Formula; Space group; System; Functional; Result
triclinic NiEr6I10; P-1, triclinic; -; r2SCAN+rVV10; atomic volume 35.4 Å³ per atom
TlGeAsO6; P2/m; -; r2SCAN+rVV10; atomic volume 11.0 Å³ per atom
CsNb4O10; P-1; -; r2SCAN, harmonic; "lowest optical phonon frequency ω_opt(Γ) in r2SCAN (< 0 if imaginary) 41 1/cm; max. phonon frequency at q = 0 (r2SCAN, without NAC) 953 1/cm; lowest phonon frequency at cell-doubling wave vectors from r2SCAN (negative values denote imaginary modes) 14 1/cm; max. imag. phonon freq. (r2SCAN, listed as negative, 0 if none) 0 1/cm; highest r2SCAN phonon frequency 953 1/cm; average phonon frequency (r2SCAN) 344 1/cm"
LuCu16B15S32; P-4; -; B3LYP; atomic volume 15.3 Å³ per atom
monoclinic NbZrO4; C2/m, monoclinic; -; r2SCAN meta-GGA; atomic volume 14.0 Å³ per atom
tetragonal Cu2LiCsSe4; I-42m, tetragonal; -; a learned potential, on a structure that the potential relaxed and DFT didn't; "volume of the MLFF-optimized structure without DFT optimization 25.83 Å³ per atom; MLIP formation energy (MLIP-relaxed structure, no DFT relaxation) -0.617 eV per atom; MLIP energy above competing phases (MLIP-relaxed structure, no DFT relaxation) 91 meV atom⁻¹"
rhombohedral V13Sc6C18; R-3, rhombohedral; -; r2SCAN meta-GGA; atomic volume 10.0 Å³ per atom
trigonal Au2Ta3C2; P-3m1, trigonal; (10-10) surface plane; r2SCAN meta-GGA; ΔE_ads of undissociated H2O at the r²SCAN level -0.98 eV
tetragonal Al2ZnNb; I4/mmm, tetragonal; -; r2SCAN meta-GGA; formation enthalpy -0.30 eV per atom
ZnBeSnSiN4; Pc; Al on Si's site; the study of a defect (r2SCAN, against HSE06's band edges, with one trapped carrier's self-interaction removed); defect formation enthalpy at mid-gap E_F under the growth conditions most favourable to the defect 0.90 eV
monoclinic Ti6Zr2GdBa6KO24; Cm, monoclinic; -; r2SCAN meta-GGA; "G 69 GPa; Young's modulus 176 GPa"
rhombohedral Sc2GeSe; R-3m, rhombohedral; -; HSE06 hybrid DFT; theoretical bandgap 0.00 eV